compound & symmetry & functional & wavelength (dip in reflectance) [nm] & reflectance (dip in reflectance) [%] \\
\hline
La5SnBi4 & I4/m & r²SCAN+rVV10 & 560 & 33 \\
Lu2NiSn6 & Cmmm & r2SCAN meta-GGA & 460 & 55 \\
Sr$_3$Ag$_2$Al$_7$ & R-3m, no. 166 & r2SCAN meta-GGA & 410 & 53 \\
Ag2AlS3 & Imm2 & r2SCAN meta-GGA & 560 & 9 \\
BaSr$_5$Au$_6$ & Cmmm, no. 65 & r2SCAN meta-GGA & 470 & 15 \\
Y$_2$PdAl$_6$Si$_4$ & R-3m, no. 166 & r2SCAN meta-GGA & 480 & 46 \\
ZrAuGa & P-6m2, no. 187 & r2SCAN meta-GGA & 400 & 41 \\
MnPd$_6$Al & P4/mmm, no. 123 & r2SCAN meta-GGA & 650 & 57 \\
Sc3PbB & Pm-3m & r2SCAN meta-GGA & 400 & 45 \\
Y$_3$Zn$_3$Ge$_2$ & Cmcm, no. 63 & r2SCAN meta-GGA & 420 & 38 \\
BaZn$_2$ & C2/m, no. 12 & r2SCAN meta-GGA & 520 & 51 \\
Nb$_2$O$_3$F$_3$ & R-3m, no. 166 & r2SCAN meta-GGA & 570 & 1 \\